Ge1 O4 Sn1 [P21/c, No. 14], (001) surface plane, 9.8 Å slab by RPBE → E_vac − E_CBM 6.36 eV
Ta5NbN3 [Cm], O substituting for N (site 2 of 2), 1 in 9 by r²SCAN → density of states N(E) averaged over approximately EF ± 0.4 eV 0.387 states/eV per atom
Zr4C3N [R-3m], (11-20) surface, 5.0 Å film by DFT-LDA (remark: doubtful: it includes the strain energy of another functional's geometry) → γ_surf 3.72 J/m²
Ga2 Mn1 Ti1 [Pmmm, No. 47] by GGA-PBE → calculated band-gap energy 0.00 eV
Ga4 S1 Se2 Te1 [P3m1, No. 156], Br_{S}, 1 out of 4 by revPBE+D3 (remark: doubtful: it includes the strain energy of another functional's geometry) → substitution energy 0.75 eV
Cd2 S3 Zn1 [Imm2, No. 44], neutral V_{Zn}, 30-atom supercell by r2SCAN+D4 (remark: doubtful: the moment doesn't fit the electron count, so bands are partly filled on this k-mesh) → calculated width of the largest electronic gap close to EF 1.800 eV, calculated energy gap between occupied and unoccupied states 0.000 eV
Li4 S1 Se1 [R-3m, No. 166], (11-20) surface plane, 6.2 Å slab by revTPSS → calculated min. direct gap 3.255 eV
Ge1 Si1 Ti1 [F222, No. 22], As_{Si}, 1 out of 12 by GGA-PBEsol → density of states N(E) averaged over approximately EF ± 0.4 eV 0.355 states/eV per atom
Mg3Zn2CdO6 [P31m], (10-10) surface, 5.0 Å film by r²SCAN → nearest-neighbor distance averaged over all atoms 1.915 angstrom, film thickness (nucleus to nucleus) 3.662 angstrom, closest atom–atom distance 1.854 angstrom
Ba3 K1 O9 Ru2 [P63/mmc, No. 194], neutral O_{i}, 30-atom supercell, elemental reference states by MACE-MPA-0+D3(BJ) (machine-learned potential) → defect formation energy -0.21 eV
Nb1 Si4 W1 [I41/amd, No. 141] by PET-MAD-S 1.6 (machine-learned potential) → volume per atom 13.9 A^3/atom
hexagonal ZnSe, (10-10) surface plane, 3.5 Å slab by GGA-PBE → nearest-neighbor distance averaged over all atoms 2.402 angstrom, film thickness (nucleus to nucleus) 1.685 angstrom, closest atom–atom distance 2.402 angstrom
TiCu, (11-20) film, about 8 Å thick, with W for the outermost Ti by GGA-PBE → nearest-neighbor distance averaged over all atoms 2.473 angstrom, thickness d from the bottommost to the topmost atom 6.499 angstrom, nearest-neighbour separation between a substitutional atom and the host film 2.457 angstrom
Pd1 Si6 Sr2 Zn1 [Cm, No. 8] by PET-OMat-S (machine-learned potential) → GH 34.65 GPa, E_VRH 89.81 GPa
Ba2 O6 Sn1 Zr1 [P4/mmm, No. 123] by r²SCAN → a-axis length 5.884 angstrom, cell length c 4.188 angstrom
In2GaAs3 [P3m1], (11-20) surface, 4.3 Å film by r2SCAN+D3(BJ) (remark: doubtful: it includes the strain energy of another functional's geometry) → γ_surf 0.57 J/m²